First-principles data

[r2SCAN] CrIr2Ge (space group I4/mmm), 193Ir Mössbauer spectrum: quadrupole splitting (Ir) = 1.74 mm/s, field gradient Vzz (Ir) = 11.3 ×10²¹ V/m², field gradient's asymmetry (Ir) = 0.00
[r2SCAN+rVV10 with HSE06 band edges] film of hexagonal Re (10-11) on sillenite Bi12GeO20 (110) (remark: this method failed a lab check: a barrier's change between two metals on one substrate): electron barrier = 0.98 eV